Calculated properties

Task: estimate the r2SCAN+rVV10 result for polar orthorhombic (Pca21) HfO2 with Ti on 12.5% of the cation sites ((111) film at +2% biaxial strain, one quasi-random Hf28Ti4O64 cell).
Answer: average Born effective charge of Ti 5.36 e, average Born effective charge of Hf 5.26 e and average Born effective charge of O -2.64 e

Task: estimate the r2SCAN with HSE06 band edges + a polaron self-interaction correction result for Na at the Hf position in ordered Hf0.5Zr0.5O2 (space group P-1) (an ordered alloy, in the growth that favours it most, with chemical potentials relative to the elements of -2.29 eV for Na and -9.21 eV for Hf) (remark: not checked against measurements).
Answer: ΔEf(q = -2) with the Fermi energy at the VBM 7.43 eV

Task: estimate the B3LYP-D4/C-PCM with no outer waters result for [SiO(C3H4O3)(OH)2]²⁻(aq) (tetrahedral, singlet, ligand bound by 1 alcohol O; ligand, in any protonation state: L-lactate).
Answer: max. harmonic vib. freq. 3810 cm-1

Task: estimate the RPBE//rev-vdW-DF2 result for the reaction SiHF* → SiF* + H* on Co/Si-terminated CoSi(100).
Answer: ETS − EIS, with the adsorbed reactant as initial state 0.21 eV

Task: estimate the PBEsol + non-self-consistent spin-orbit coupling on rescaled r2SCAN geometries result for a free-standing (0001) slab, 1.49 nm thick, of ruthenium (space group P6_3/mmc) (7 atomic layers, 300 K, current along [11-20]) (remark: not checked against measurements).
Answer: ballistic conductance per unit width at E − EF = -0.2 eV 29.5 G₀/nm, ballistic conductance per unit width at E − EF = -0.1 eV 31.2 G₀/nm, ballistic conductance per unit width at E − EF = +0.1 eV 29.6 G₀/nm and ballistic conductance per unit width at E − EF = +0.2 eV 29.7 G₀/nm

Q: What does r2SCAN on r2SCAN+rVV10 geometries give for a surface Si atom (bonded to H, Si and Ge, and to C of the adsorbate; level with the adsorbate-free surface's top heavy atom) beside reacted ZnEt2 (split into C2H5Zn (on Ge) and C2H5 (on Si)) on (100)-oriented Si0.5Ge0.5 in the 2×1 dimer reconstruction with one chemisorbed H at every dimer atom (coverage 0.82 per nm²) (remark: one random arrangement of the alloy; other products may be lower)?
A: The ground-state q_Bader(Si) is 1.43 e and the Bader charge of Si with the core hole (hole charge included) is 0.26 e.

Q: What does rev-vdW-DF2 give for the in-layer W interstitial defect in free-standing ML 2H-WSe2 (remark: the same atoms are lower as another defect; not checked against measurements)?
A: The E_form (neutral, bcc W reference) is 5.59 eV, the neutral-state formation energy at the W-rich chemical potential limit is 5.59 eV and the neutral-state formation energy at the Se-rich chemical potential limit is 7.07 eV.

Task: estimate the r2SCAN + dilute-defect thermodynamics result for Hf2Si (space group I4/mcm) (0.2 at.% excess Hf) (remark: this method missed its lab check on diffusion in compounds).
Answer: c-axis effective activation energy for diffusion mediated by Hf vacancies at 300 °C, E_f + Em 7.13 eV, c-axis effective activation energy for diffusion mediated by Si vacancies at 300 °C, E_f + Em 2.08 eV, Q_eff ∥ c (300 °C, Hf antisite-vacancy pair, formation + migration) 2.57 eV, Q_eff ∥ c (300 °C, Si antisite-vacancy pair, formation + migration) 12.52 eV, effective Ea of diffusion by the divacancy mechanism at 300 °C, c direction, sum of formation and migration energies 5.98 eV and Q_eff (Si interstitial, ∥ c, 300 °C), formation plus migration 7.46 eV

Task: estimate the LAK result for Cu5Lu (space group F-43m) (r2SCAN structure).
Answer: ballistic-limit conductance per cross-sectional area, current crossing the (001) plane 0.542 ×10¹⁵ S/m², ballistic-limit conductance per cross-sectional area, current crossing the (110) plane 0.574 ×10¹⁵ S/m² and ballistic-limit conductance per cross-sectional area, current crossing the (111) plane 0.563 ×10¹⁵ S/m²

Task: estimate the r2SCAN+rVV10 result for SiH4/α-quartz SiO2(0001) (bare, Si–O–Si-terminated) (coverage 0.70 per nm², intact).
Answer: shortest nonbonded Si···O distance between adsorbate Si and surface O 3.21 Å and largest change in Si-H bond length on adsorption 0.002 Å

Task: estimate the HSE06 on r2SCAN geometries result for an extra gallium atom in phosphosilicate glass with a 1:8 P-to-Si ratio (charge +1, Fermi level at mid-gap, mean over cells' lowest sites) (remark: not checked against measurements; the glass is a bond-switching model).
Answer: solution energy relative to an isolated Ga atom -2.29 eV

Task: estimate the DFT (r2SCAN) result for interstitial N in a TiN(111)/a-HfO2/TiN(111) stack with an excess of 5.2 O per nm² (1.6 Å from the electrode's outer plane at interface 1, 8.6×10¹³ per cm²) (remark: one site in one model; the defect moves or rebonds away from this site).
Answer: Bader electrons gained by the electrode from the defect -0.42, d(N–Hf), shortest bond of the N atom 2.07 Å and qB(N), the net Bader charge -1.78 e

Q: What does RPBE//rev-vdW-DF2 give for Al(N(CH3)2)I* decomposition to AlI* and N(CH3)2* on the Al termination of Al3Ta(110) (remark: this method puts whole depositions too far uphill; the surface itself rearranges)?
A: The reaction energy at infinite separation of the adsorbed species is 0.59 eV.

Q: What does ωB97M-V//PBE0-D3(BJ) give for the gas-phase reaction W(NEtMe)6 + H2O → W(NEtMe)5(OH) + HNEtMe (remark: not checked against measurements; the barrier from the reactants' complex may be much higher)?
A: The enthalpy of activation, ΔH‡, at T = 298 K for a single step, with separated reactants as the zero of enthalpy is 177.3 kJ/mol, the one-step Gibbs free energy barrier at 298 K and 1 bar relative to the separated reactants is 232 kJ/mol, the one-step Gibbs free energy barrier at 500 K and 1 bar relative to the separated reactants is 268 kJ/mol and the one-step Gibbs free energy barrier at 700 K and 1 bar relative to the separated reactants is 304 kJ/mol.

Task: estimate the r2SCAN+rVV10 result for one Fe atom on free-standing pristine monolayer InSe (remark: not checked against measurements; may not be converged; assumes that the spin changes freely).
Answer: trans-sheet penetration energy barrier measured from the deepest adsorption or binding site 1.23 eV

Task: estimate the DFT (LDA) result for perovskite NaTaO3 ((001) film at 0% biaxial strain, space group Pnma, pseudocubic axes a ≤ b, single domain at 0 K and fixed strain) (remark: the same calculation in r2SCAN+rVV10 missed its lab check; the soft mode is very sensitive to the pseudopotentials).
Answer: smallest principal component of the static permittivity tensor 95.2, second-largest eigenvalue of the total (electronic + ionic) dielectric tensor 111 and max. principal static k-value 122